compound	symmetry	system	method	remark	Fermi contact term for ⁶¹Ni [MHz]
4H-SiC	-	Ni(i) center, 4H polytype, charge +2, spin 1, about C3v symmetry, nucleus: Ni with 6 C at 2.08 to 2.26 Å and 6 Si at 2.15 to 2.56 Å, part of the defect and with the most spin	HSE06	transition-metal guests' couplings missed their lab check; much of the isotropic part may be the PAW potential's error; the orbital term is left out, and may be large	58.8
wurtzite GaN	P63mc	interstitial Ni, charge +1, spin 1/2, about Cs symmetry, nucleus: Ni with 3 N at 1.92 to 1.98 Å and 6 Ga at 2.31 to 2.46 Å, part of the defect and with the most spin	r²SCAN on HSE06 geometries	transition-metal guests' couplings missed their lab check; much of the isotropic part may be the PAW potential's error; the orbital term is left out, and may be large	61.2